Computed values

When Pb2ThO4 in I4/mmm (element: O, temperature: 1200, vacancies: 2) is calculated with PET-MAD corrected by r²SCAN+U, by classical dynamics (remark: from a line fitted to a curved Arrhenius plot), the O diffusion activation energy E_a (2% of O sites vacant, MD with a DFT-corrected MLIP) is 0.56 eV.
We ran PET-MAD corrected by r²SCAN+U, by classical dynamics on Ac₂Zn₂O₅ in No. 62 (element: O, temperature: 1200, vacancies: 2) (remark: from a line fitted to a curved Arrhenius plot) and found that its O diffusion activation energy E_a (2% of O sites vacant, MD with a DFT-corrected MLIP) is 1.07 eV.
We ran PET-OMat corrected by r²SCAN+U, by classical dynamics on Lu₂CuO₄ in No. 139 and found that its O diffusion activation energy E_a (2% of O sites vacant, MD with a DFT-corrected MLIP) is 0.67 eV, its log₁₀ D_tr of O (or upper bound) at 1200 K for a vacancy fraction of 2% on its sublattice (classical MD, DFT-corrected potential) is -6.81 cm²/s and its logarithm of the oxygen ion conductivity (or its upper limit) at 1200 K with 2% vacancies on the oxygen sublattice is -0.82 log₁₀ of S/cm.
When barium indium oxide in No. 62 is calculated with PET-MAD corrected by r²SCAN+U, by classical dynamics (remark: from a line fitted to a curved Arrhenius plot), the O diffusion activation energy E_a (2% of O sites vacant, MD with a DFT-corrected MLIP) is 0.63 eV.